DFT results

[LDA] cubic Laves phase Pd2Ca, sodium at the calcium position (NaCa), Na doping level: 25%: density of states within about 0.4 eV of the Fermi level = 0.486 states/eV per atom
[GGA-PBEsol] GaV5B2 [I4/mcm, tetragonal], neutral vanadium vacancy defect (Va_V) (14-fold site), 32-atom host supercell: density of states within about 0.4 eV of the Fermi level = 0.605 states/eV per atom
[GGA-PBEsol] Sc4CSb2 [I4/mmm, tetragonal], tin at the antimony position (SnSb), 1 out of 10: substitution energy = 0.33 eV
[EAM (force field)] CoTi4Zr [P4/mmm, tetragonal], (1 1 0)-oriented surface, 8.3-Å-thick slab: surface energy = 1.50 J/m2
[GGA-PBEsol] AlTaZrC [P6_3mc, hexagonal]: elastic constant C33 = 276.6 GPa, elastic constant C44 = 129.0 GPa, Poisson's ratio (Hill average) = 0.218
[HISS] Mg2Pd5Al [Pbam], (100) surface, 8.1 Å film (remark: doubtful: it includes the strain energy of another functional's geometry): surface energy = 1.53 J/m2
[TM] ordered Hf0.25Zr0.75O2 [P422, tetragonal]: mean electron effective mass = 0.93 m_e
[r²SCAN+SOC] PtCaSi [P2_13, cubic], (0 0 1)-oriented surface, 9.5-Å-thick slab (remark: doubtful: it includes the strain energy of another functional's geometry): surface energy = 1.38 J/m2
[r²SCAN+rVV10] Sn4MoS10 [C2/m, monoclinic], 2D slab, 2 layers thick: cleavage energy = 0.27 J/m2
[SevenNet-l3i5 (machine-learned potential)] ScPtCu [I4mm], (110) surface, 9.5 Å film: surface energy = 0.88 J/m2
[PET-OMat-S (machine-learned potential)] FeCo4Ga5 [P4/mmm]: bulk modulus = 173 GPa
[GGA-PBEsol] AlFeCr2 [F-43m, cubic], (1 1 0)-oriented surface, 8.0-Å-thick slab (remark: doubtful): surface energy = 2.59 J/m2
[r²SCAN+rVV10] Y3SbO7 [Cmcm, orthorhombic], tin at the antimony position (SnSb), 1 out of 4: substitution energy = 1.61 eV
[HSE] Na2RbAsCl6 [R-3, rhombohedral]: formation energy = -1.45 eV/atom
[PET-OMAD-S (machine-learned potential)] Y4Sc3 [I4/mmm]: volume = 27.6 Å³/atom
[LDA] Al3CuRu2 [P4/mmm, tetragonal], neutral aluminum on the copper site (AlCu), 24-atom host supercell: density of states within about 0.4 eV of the Fermi level = 0.368 states/eV per atom
[optB88-vdW] Ga4Ru4Ca3 [I-43m, cubic], neutral calcium vacancy defect (VCa), 33-atom host supercell: density of states within about 0.4 eV of the Fermi level = 0.730 states/eV per atom
[MS-B86bl] Fe4YSi2 [P4_2/mnm, tetragonal], (1 0 0)-oriented surface, 10.5-Å-thick slab: density of states within about 0.2 eV of the Fermi level = 0.556 states/eV per atom, spin polarisation near the Fermi level = -11.66 %, largest spin moment on one atom = 2.249 μB
[GGA-PBEsol] YbPdPb [P-62m], (10-10) surface, 13.5 Å film: work function = 3.42 eV
[MACE-MPA-0 (machine-learned potential)] Zn2Pd9Hf [P4/mmm, tetragonal], indium at the palladium position (InPd) (site 2 of 4), 1 out of 36: substitution energy = -1.34 eV
[LDA] WTi2ZrC4 [C2/m, monoclinic]: density of states within about 0.4 eV of the Fermi level = 0.321 states/eV per atom
[HSE] Sn3La3Ca2 [P6_3/mcm, hexagonal], neutral tin vacancy defect (VSn), 32-atom host supercell, chemical potentials taken from the elemental phases (remark: doubtful: it includes the strain energy of another functional's geometry): formation energy = 2.92 eV
[GGA-PBEsol] In2La6Sb [P-62m, hexagonal], (10-10)-oriented surface, 7.5-Å-thick slab: density of states within about 0.2 eV of the Fermi level = 1.741 states/eV per atom
[GGA-PBEsol] Pt3TeS4Se, neutral sulfur vacancy defect (VS) (site 2 of 2) in a sheet, 36-atom host supercell (remark: doubtful): ionization energy = 5.16 eV
[BEEF-vdW] MgV6P4 [P-6m2], Se substituting for P (6-fold site), 1 in 12: density of states within about 0.4 eV of the Fermi level = 0.865 states/eV per atom
[r²SCAN] ordered Ta1.6Nb0.4C [P-1, triclinic], neutral tantalum vacancy defect (VTa) (site 2 of 4), 30-atom host supercell, chemical potentials taken from the elemental phases: formation energy = 5.41 eV
[r²SCAN] ScNa2SbSe4 [P2/m, monoclinic]: formation energy = -1.28 eV/atom
[HSE] Al4Zn3La2Mg [C222, orthorhombic], gallium at the aluminum position (GaAl) (site 1 of 3), 1 out of 12: density of states within about 0.4 eV of the Fermi level = 0.273 states/eV per atom
[optB88-vdW] Y2Sc5InN8 [C2/m], neutral Sc vacancy (site 3 of 3), 32-atom cell (remark: doubtful: the moment doesn't fit the electron count, so bands are partly filled on this k-mesh): calculated widest gap near the Fermi level = 0.511 eV, calculated gap between filled and empty levels = 0.000 eV
[HLE16] Na2K3RbAs2 [P3m1, trigonal]: mean electron effective mass = 0.24 m_e
[r²SCAN] PtTa8 [I4/mmm, tetragonal], (1 0 0)-oriented surface, 9.6-Å-thick slab: mean distance to the nearest neighbour = 2.769 Å, distance between the film's outermost nuclei = 7.830 Å, shortest distance between two atoms = 2.745 Å
[r²SCAN] WNbSiC3 [P3m1, trigonal]: lattice constant a = 3.186 Å, lattice constant c = 8.475 Å